(001) C54 RuAl2 surface, 11.0 Å thin film by optB86b-vdW → WF 4.7 eV
(100) In2AlSb3 surface (Pmmn), 10.0 Å thin film by WC → WF 4.2 eV
(110) CrIr5 surface (P4/mmm), 7.6 Å thin film by r²SCAN → WF 5.3 eV
(110) MnP-type VS surface, 6.9 Å thin film by HSE → WF 4.0 eV
(110) WIr5Al4 surface (P4/mmm), 8.2 Å thin film by r2SCAN+D3(BJ)-ATM → WF 5.1 eV
(11-20) AgRu surface (R-3m), 9.5 Å thin film by GGA-PBEsol → WF 4.4 eV
(111) Hf2Co6B surface (Fm-3m), 17.2 Å thin film by r²SCAN → WF 4.7 eV
MoMnIrSi (F-43m), (110) surface, 8.4 Å film by vdW-DF (remark: doubtful) → WF 4.4 eV
(110) Hf2NbCN2 surface (I4mm), 6.7 Å thin film by HSE → WF 2.7 eV
Ir2ZnAl, (110)-cut slab, thickness ≈ 13 Å by vdW-DF-C09 → WF 5.0 eV
Ti2O3, (11-20) film, about 8 Å thick, with S for the outermost O by HSE → WF 4.9 eV
(010) FeCo3Ge surface (Cmcm), 14.1 Å thin film by HSE (remark: doubtful) → WF 4.0 eV
(11-20) 2H-Au surface, 8.6 Å thin film by r²SCAN (remark: doubtful: the k-mesh, or the interpolation on it, may be too coarse) → WF 5.0 eV [experiment: Au (fcc, Fm-3m): work function 5.22 eV (293 K, photoelectric)]
Ba3Ge4 (Immm), (100) surface, 4.2 Å film by GGA-PBEsol → WF 2.9 eV
(10-10) Mg2FeGa3 surface (P63/mmc), 9.0 Å thin film by GGA-PBEsol → WF 3.8 eV
(100) LaPtPdAl2 surface (P4/nmm), 6.5 Å thin film by HSE → WF 3.7 eV
(100) Ba3LaO4 surface (I4/mmm), 8.0 Å thin film by GGA-PBEsol → WF 2.2 eV
WSnS4, 2D sheet by GGA-PBEsol → WF 5.8 eV
(101) Ba2Sr2Zn surface (I4/mmm), 12.1 Å thin film by SOGGA → WF 2.3 eV
Pd3AuBi6Sb2 (R-3), (0001) surface, 4.0 Å film by r2SCAN+SOC (remark: doubtful: the cells may differ in a second way, such as a distortion that only some of them made, so their differences needn't come from the stated change) → WF 3.9 eV
(100) Hf2In4Ga surface (P4/mbm), 15.0 Å thin film by r²SCAN → WF 3.9 eV
(001) HfCoAl2 surface (Cmcm), 9.9 Å thin film by HISS → WF 3.8 eV
(100) YPt2GaGe surface (P4/nmm), 8.3 Å thin film by r2SCAN+SOC → WF 4.3 eV
(11-20) CrWCN surface (P3m1), 7.0 Å thin film by GGA-PBEsol → WF 4.7 eV
(10-10) NiAuSn6 surface (R-3), 9.2 Å thin film by r2SCAN+rVV10 → WF 4.2 eV
ScZnIn2, (001)-cut slab, approximately 7 Å in thickness, {0001}-oriented in the parent hexagonal frame, magnesium in place of the outermost indium by HSE → WF 3.7 eV
(10-10) Mg2YPd4Al surface (R-3m), 5.2 Å thin film by r²SCAN → WF 3.7 eV
(101) Co5InAl4 surface (P4/mmm), 5.6 Å thin film by HSE (remark: doubtful) → WF 4.0 eV
(110) AgAl8 surface (I4/mmm), 12.1 Å thin film by TM → WF 4.4 eV
(110) Ta3As surface (I-4), 14.5 Å thin film by GGA-PBEsol → WF 3.8 eV
Hf2Zn2Ga (P4/mbm), (100) surface, 12.8 Å film by r²SCAN → WF 3.7 eV
TaNb2Ge2 (P4/mbm), (100) surface, 6.8 Å film by GGA-PBEsol → WF 4.4 eV